{"compound": "PbLaCuS3", "space_group": "Pnma, no. 62", "method": "r²SCAN", "bulk modulus [GPa]": 64}
{"compound": "NdPt3Al2", "space_group": "P6/mmm, no. 191", "method": "r²SCAN", "bulk modulus [GPa]": 165}